## Ba2CuNiGe6 [Amm2], in the unit cell of Ba2CuAgGe6
DFT-PBEsol results
remark: without LO-TO splitting
highest optical phonon frequency at Γ: 198 cm⁻¹

## AlGa3PAsSb2 [Pm]
HSE03 results
computed band gap E_g: 0.64 eV